Calculated properties

formula & space group & case & theory & remark & work function [eV] \\
\hline
OsK2RbO4 & I-4m2, No. 119 & (1 0 0) surface, t_film = 9.5 Å & DFT (r2SCAN) & - & 3.60 \\
Ni$_{5}$GaSe$_{2}$ & - & neutral point defect V$_{\mathrm{Se}}$ in a sheet, supercell of 32 atoms & r²SCAN+rVV10 & doubtful & 5.09 \\
hexagonal Ca$_{6}$Pd$_{2}$Ge(10$\bar{1}$0) surface & P$\bar{6}$2m & 20.1 Å thick & optB88-vdW & - & 2.53 \\
tetragonal NbRu$_{2}$Fe(110) surface & P4/mmm & 6.6 Å thick & DFT (r2SCAN) & doubtful & 4.66 \\
TiMoGe$_{4}$ & - & (110) surface slab, about 8 Å thick, orientation given in the ordered crystal's axes, with aluminum in place of the outermost germanium & vdW-DF3-opt1 & - & 4.28 \\
orthorhombic CrCoP(001) surface & Pnma & 6.6 Å thick & vdW-DF-C09 & - & 4.30 \\
monoclinic ordered InAs$_{0.25}$Sb$_{0.75}$(010) surface & C2/m & 6.2 Å thick & r²SCAN+D3(BJ)-ATM & - & 4.39 \\
Mg3Ag2Ga9 & C2/m & (100) surface, 12.0 Å film & hybrid DFT (HSE06) & - & 3.99 \\
monoclinic LaZrTe$_{3}$(100) surface & C2/m & 12.6 Å thick & r²SCAN+SOC & - & 3.79 \\
monoclinic ordered VSnS$_{1.5}$Se$_{2.5}$ & Cm & two-dimensional (2D) nanosheet, N = 2 layers & r²SCAN+D3(BJ) & doubtful & 5.98 \\
rhombohedral Mo$_{2}$CoNiSi$_{2}$(11$\bar{2}$0) surface & R3m & 3.9 Å thick & DFT (PBEsol) & - & 4.75 \\
SrRh2B2 & Fddd & (010) surface, 9.3 Å film & hybrid DFT (HSE06) & - & 3.79 \\
SrZn & - & (001) surface slab, around 12 angstroms thick, outermost zinc swapped out for cadmium & optPBE-vdW & - & 3.07 \\
tetragonal V$_{5}$Cr$_{4}$Zn(101) surface & P4/mmm & 5.7 Å thick & DFT (PBEsol) & - & 3.95 \\
Co2Ga2Ge & P-3m1 & (10-10) surface, 10.2 Å film & DFT (PBEsol) & - & 4.66 \\
TiHfTaSe6 & Cm & sheet, 2 layers & HSE06+D3(BJ) & doubtful & 5.04 \\
rhombohedral Mg$_{4}$IrRh$_{3}$(10$\bar{1}$0) surface & R$\bar{3}$m & 6.3 Å thick & r²SCAN+D3(BJ) & - & 4.15 \\
orthorhombic TiV$_{2}$Si$_{6}$(001) surface & C222 & 12.8 Å thick & r²SCAN+D3(BJ)-ATM & - & 4.24 \\
tetragonal Ta$_{2}$VW$_{3}$(110) surface & P4/mmm & 6.7 Å thick & r²SCAN+SOC & - & 4.87 \\
SrAuP & P-6m2 & (11-20) surface, 10.6 Å film & DFT (PBEsol) & - & 3.52 \\
tetragonal TiAu$_{2}$Al(110) surface & P4/mmm & 8.6 Å thick & DFT (PBEsol) & - & 4.41 \\
tetragonal Au$_{3}$Ag$_{5}$(100) surface & I$\bar{4}$m2 & 4.1 Å thick & HISS & - & 4.59 \\
rhombohedral CoPdGe$_{2}$Si$_{2}$(11$\bar{2}$0) surface & R3m & 4.0 Å thick & DFT (PBEsol) & - & 4.56 \\
monoclinic Zr$_{2}$IrP(001) surface & P2$_{1}$/m & 14.1 Å thick & hybrid DFT (HSE06) & - & 2.24 \\
monoclinic Mg$_{5}$HfAu$_{6}$(100) surface & C2/m & 7.0 Å thick & DFT (LDA) & - & 4.30 \\
Co2Pd2Ni3 & Imm2 & (110) surface, 10.4 Å film & DFT (PBEsol) & - & 5.13 \\
LuAgSn & P63mc & (10-10) surface, 8.0 Å film & r²SCAN+SOC & - & 4.49 \\
CrIr4 & - & (110) film, about 8 Å thick ({210} on the underlying cubic axes) & DFT (r2SCAN) & doubtful & 5.09 \\
hexagonal HfTiSi(10$\bar{1}$0) surface & P$\bar{6}$2m & 18.0 Å thick & WC & - & 3.86 \\
Sc5Ru4In & P4/mmm & (110) surface, 9.1 Å film & mBEEF & - & 4.03 \\
HfCu$_{2}$In & - & (110) surface slab, around 9 angstroms thick, outermost copper swapped out for nickel & HISS & - & 4.15 \\
orthorhombic Sc$_{2}$InN(001) surface & Cmcm & 6.7 Å thick & DFT (PBEsol) & - & 3.47 \\